We ran scalar-relativistic ωB97M-V on the isolated neutral Y–I diatomic system (lowest electronic state found, classical scattering by the repulsive part of the potential, by centre-of-mass energy) (remark: not checked against measurements) and found that its σ$_m$ at 100 eV is 5.91 Å², its σ$_m$ at 300 eV is 3.57 Å², its σ$_m$ at 1000 eV is 1.90 Å² and its σ$_m$ at 3000 eV is 1.01 Å².
When the Ca-Zn-Sn compound Ca$_2$Zn$_3$Sn$_6$ in Cmcm (r2SCAN structure, axes c < a < b) is calculated with PBEsol + Boltzmann transport with a constant mean free path (remark: not checked against measurements), the transverse Lorentz-force magnetoresistance Δρ/ρ (mean over three axes, B × MFP = 100 T nm) is 9.6 %, the transverse Lorentz-force magnetoresistance Δρ/ρ (mean over three axes, B × MFP = 1000 T nm) is 180 %, the longitudinal orbital MR (three-axis average, field × mean free path = 100 T nm) is 4.6 % and the longitudinal orbital MR (three-axis average, field × mean free path = 1000 T nm) is 55 %.
We ran LAK + Boltzmann transport with a constant mean free path on the La-Rh compound La$_2$Rh$_7$ in R$\bar{3}$m (r2SCAN structure) (remark: the same calculation in r2SCAN missed its lab check; so anisotropic that a polycrystal's value can lie far from the mean) and found that its Hall carrier concentration n$_H$ at 295 K (from the magnitude of the mean R$_H$) is 7.32 ×10²² cm⁻³ and its ratio of Hall mobility to mean free path (in nm) at 295 K is 0.643 cm²/(V s).
We ran B3LYP-D4/C-PCM on HF-promoted aqueous Si–F hydrolysis in Si(SiH$_3$)$_3$–F (a model cluster for Si after halogen etching) (3 further explicit waters, etchant at 1 mol/L, associative path) (remark: this method missed its lab check) and found that its rise in G at 25 °C evaluated between the same two points as the ωB97M-V barrier is 75.6 kJ mol⁻¹.
When Sn substituting for As in zinc-blende gallium monoarsenide (in its lowest form at each charge) is calculated with hybrid DFT (HSE06), the relaxation volume ΔV$_{rel}$ of the 0 charge state is 13.0 Å³, the formation energy sensitivity to equibiaxial tensile strain in the (001) plane for the defect with charge 0, ∂E$_{form}$/∂ε is -67 meV/%, the strain derivative of the defect formation energy for uniaxial stress along [110] (tensile strain positive), charge state 0, minimum over defect orientations is -53 meV/% and the highest slope of formation energy vs. tensile strain among defect orientations, uniaxial stress along [110], charge 0 is -13 meV/%.
When the reaction CH3CH2OH* → CH3CH2O* + H* on Ru(0001) precovered with 1.9 (Cp) per nm² (1.59 nm² cell) is calculated with harmonic transition-state theory on r2SCAN+rVV10//rev-vdW-DF2 (remark: the same calculation in rev-vdW-DF2 missed its lab check on clean surfaces' barriers), the log10 of the forward rate coefficient in s⁻¹ at 200 °C is 9.1, the log10 of the forward rate coefficient in s⁻¹ at 300 °C is 9.8, the log10 of the forward rate coefficient in s⁻¹ at 400 °C is 10.3 and the log10 of the site-normalized backward rate constant in s⁻¹ at unit coverages, 300 °C is 2.6.
We ran ωB97X-D3(BJ) on gaseous MoSCl3⁻ (triplet, anion of: trichlorosulfidomolybdenum) and found that its stockholder (Hirshfeld) charge on Mo is 0.42 e, its stockholder (Hirshfeld) charge on S is -0.42 e, its partial charge per Cl atom (Hirshfeld) is -0.33 e, its Hirshfeld ρ$_s$(Mo) is 1.59, its Hirshfeld ρ$_s$(S) is 0.09 and its Hirshfeld spin population on each Cl atom is 0.11.
When In substituting for Hf in monoclinic hafnium(IV) oxide in P2$_1$/c (charge 0, spin 1/2, about C1 symmetry, nucleus: Hf with 7 O at 2.05 to 2.25 Å, 2.11 Å from the atom with the most spin) is calculated with hybrid DFT (HSE06) (remark: a lower, rearranged state exists; the isotropic part lacks core polarization), the ¹⁷⁷Hf Fermi contact hyperfine interaction is -15.9 MHz and the ¹⁷⁷Hf anisotropic hyperfine parameter b (A∥ = a + 2b) is -0.65 MHz.
When CHNH(a) → CH(a) + NH(a), CoSi$_2$(110), Co/Si termination is calculated with harmonic transition-state theory on r2SCAN+rVV10//rev-vdW-DF2 (remark: the same calculation in rev-vdW-DF2 missed its lab check on barriers), the log10 of the forward rate coefficient in s⁻¹ at 200 °C is 3.6, the log10 of the forward rate coefficient in s⁻¹ at 300 °C is 5.2, the log10 of the forward rate coefficient in s⁻¹ at 400 °C is 6.4 and the log10 of the site-normalized backward rate constant in s⁻¹ at unit coverages, 300 °C is -2.6.
When the dissociative attachment process e + ZrCl$_2$I → I + ZrCl$_2$⁻ in the gas phase is calculated with r2SCAN-D4//ωB97X-D3(BJ) (remark: not checked against measurements; includes a large, rough spin-orbit shift), the 0 K thermochemical limit for the reaction is 2.47 eV.
We ran DFT (PBEsol) on the polar Pca2₁ phase of Hf$_{0.5}$Zr$_{0.5}$O$_2$ with 3.12 cat.% Mn and compensating vacancies on 1.56% of O sites (stress-free, one quasi-random Zr16Hf15MnO63 cell, uniform polarization reversal with the polar and spacer layers swapping roles) (remark: not checked against measurements) and found that its energy of the switched state referenced to the as-built state, dopants staying on the same sites is 16.8 meV per formula unit and its P$_{sp}$ (half the switching charge along c) is 51.3 μC cm⁻².
We ran PBE0-D3(BJ)/SMD//B3LYP-D4 with 12 explicit outer waters on the aqueous equilibrium [Zn(H2O)6]²⁺ + C2H2N3⁻ ⇌ [Zn(C2H2N3)(H2O)5]⁺ + H2O (ligand, in any protonation state: 1,2,3-triazole) (remark: the same calculation in ωB97M-V/SMD missed its lab check; the method's mean absolute error on like measurements is 2.2 log units) and found that its decadic logarithm of the complexation constant at 25 °C is 5.7.
We ran transition-state theory on ωB97M-V//PBE0-D3(BJ) on the gas-phase reaction SiCl3(NEt2) → SiHCl3 + EtN=CHMe (remark: not checked against measurements) and found that its log10 of the first-order rate coefficient at the high-pressure limit, in s⁻¹, at 200 °C is -18.7, its log10 of the first-order rate coefficient at the high-pressure limit, in s⁻¹, at 300 °C is -13.1 and its log10 of the first-order rate coefficient at the high-pressure limit, in s⁻¹, at 400 °C is -9.2.
We ran transition-state theory on optB88-vdW//r2SCAN+rVV10 on the reaction [C2H3O2]* + Ta(NMe2)5 → NMe2* + [C2H3O2]Ta(NMe2)4* (Ta(NMe2)5 = pentakis(dimethylamido)tantalum) at a full inhibitor layer of acetic acid (bound by AcOH → C2H3O2* + ½ H2; 6.7 per nm²), less one molecule per cell, on bare Cu(111) (1.48 nm² cell, gas at 10 Pa) (remark: not checked against measurements; a surface atom is drawn up, over an unknown barrier; from a constrained structure, not a true saddle; the constraint may raise the top; with estimated vibrations) and found that its log10[k(250 °C)/s⁻¹] for the adsorbed precursor state reacting is 0.2.
When an O atom (bonded to 1 In, 1 Ga and 2 Zn at 1.85 to 2.23 Å) in amorphous In-Ga-Zn oxide (In:Ga:Zn = 1:3:6) (defect-free, quenched sample 2) is calculated with LAK on r2SCAN geometries (remark: such values missed their lab check; a learned potential made the glass), the NQCC C_Q for ¹⁷O is 3.86 MHz.
We ran RPBE//rev-vdW-DF2 on the step in which adsorbed CH$_2$CHCO and adsorbed O react to give adsorbed CH$_2$CCO and adsorbed OH on Rh(111) and found that its activation energy relative to the separately adsorbed reactants is 1.57 eV.
We ran B2GP-PLYP-D3(BJ)//ωB97X-D3(BJ) on the gas-phase DI process e⁻ + FeBr(CO)$_3$ → 2e⁻ + FeBr(CO)$_2$⁺ + CO (remark: not checked against measurements; a ground state's spin is unsure) and found that its 0 K thermochemical limit for the reaction is 9.23 eV.
When gaseous SiMeBr2 (name: dibromo(methyl)silicon) is calculated with CCSD(T)//ωB97X-D3(BJ) (remark: not checked against measurements), the first vertical ionization energy is 8.23 eV, the IE_ad is 7.15 eV, the VEA is 1.53 eV, the electron affinity E(optimized neutral) − E(optimized anion) is 2.44 eV and the vertical detachment energy of the anion is 3.17 eV.
We ran DFT (LDA) on wurtzite AlN with Li on 16.7% of the cation sites and Ta on 16.7% of the cation sites (stress-free, one quasi-random Al32Li8Ta8N48 cell, single domain) (remark: not checked against measurements) and found that its elastic stiffness coefficient c11 (Voigt notation) is 282 GPa, its elastic stiffness coefficient c12 (Voigt notation) is 145 GPa, its elastic stiffness coefficient c13 (Voigt notation) is 134 GPa, its elastic stiffness coefficient c33 (Voigt notation) is 121 GPa and its elastic stiffness coefficient c44 (Voigt notation) is 108 GPa.
We ran DFT (r2SCAN) on an O vacancy near the interface of monoclinic-phase HfO$_2$(001) on an amorphous SiO$_2$ layer (0.2 Å into the monoclinic HfO2 from interface 1) (remark: one site in one model; shallow levels aren't counted; the defect moves or rebonds away from this site) and found that its q$_{stable}$ at E$_F$ = E$_{VBM}$ of monoclinic HfO$_2$ is 2 e and its equilibrium charge state q for E$_F$ at the monoclinic HfO$_2$ CBM is -1 e.
We ran DFT (r2SCAN) on interstitial H near the interface of amorphous Al2O3 on β-Ga2O3(-201) (1.2 Å into the amorphous Al2O3 from interface 2, bonded to 1 O at charge +1, bonded to 1 Ga at charge -1) (remark: one site in one model; the same calculation in HSE06 missed its lab check) and found that its U_eff = E(q+1) + E(q−1) − 2E(q) at q = 0 is -3.34 eV.
When a C atom (in C6H17HfN2Se; bonded to 2 H, N and C; one of 2 alike) of the adsorbed product of the step O-Hf(NEtMe)3* + H2Se → O-Hf(NEtMe)2(SeH)* + HNEtMe (earlier: Hf(NEtMe)4 binds at O-H and loses NEtMe as HNEtMe) on silanol-terminated SiO$_2$ (α-cristobalite, (101) face) with 4.9 single ≡Si–OH sites per nm² (coverage 0.61 per nm²) is calculated with PBEsol ΔSCF on r2SCAN+rVV10 geometries (remark: not checked against measurements; the product may have lower forms), the C 1s core-level shift with respect to C bound to 2 H, N and C in gaseous TEMAH is -0.29 eV.
When an interstitial Ti atom in α-gallium sesquioxide in R$\bar{3}$c is calculated with DD-RSH-CAM, the nearest-neighbour Ti–O distance, charge state +3 is 1.99 angstrom, the nearest-neighbour Ti–O distance, charge state +2 is 2.01 angstrom and the nearest-neighbour Ti–O distance, charge state +1 is 2.06 angstrom.
We ran harmonic transition-state theory on r2SCAN+rVV10//rev-vdW-DF2 on the reaction WBr5* + Si* → WBr4* + SiBr* on Si-terminated tetragonal WSi2(112) (remark: the same calculation in rev-vdW-DF2 missed its lab check on barriers; the surface itself rearranges; further bonds break past the saddle) and found that its log10 of the site-normalized backward rate constant in s⁻¹ at unit coverages, 300 °C is 5.8.